Calculated properties

Crystal, Space group, Functional, Remark, Energy of mixing from SnS2 and SnSe2 in the P-3m1 structure [meV/atom]
Sn3Se4S2, P-1, r2SCAN+D3(BJ), doubtful: it includes the strain energy of another functional's geometry, 3.549